{"compound": "SrO2", "space_group": "P63/mmc", "method": "hybrid DFT (HSE06)", "computed bandgap [eV]": 4.14}
{"compound": "BaRh2SiS6", "space_group": "No. 12", "method": "DFT (r2SCAN)", "computed bandgap [eV]": 1.63}
{"compound": "P2O5", "space_group": "No. 31", "method": "r2SCAN+rVV10", "computed bandgap [eV]": 5.83, "observed": "P2O5 (amorphous): optical gap 8.6 eV (UV absorption edge)"}
{"compound": "BaIrTe3", "space_group": "P21/c", "method": "DFT (r2SCAN)", "computed bandgap [eV]": 0.10}